Simulation summary

[r2SCAN-D4/SMD//B3LYP-D4] the aqueous oxidation of the Si-H bond of Si(OSiH3)3-H (a cluster model of silicon's native oxide) by H2SO5, 3 further explicit waters, etchant at 1 mol/L, its parts already together, multistep oxidation (remark: this method missed its lab check): maximum Gibbs energy rise from the reactants or any minimum to a later transition state at 25 °C = 86.3 kJ mol⁻¹, log10 of the per-bond transition state theory rate in s⁻¹ at 25 °C with 1 M preformed etchant complex = -2.3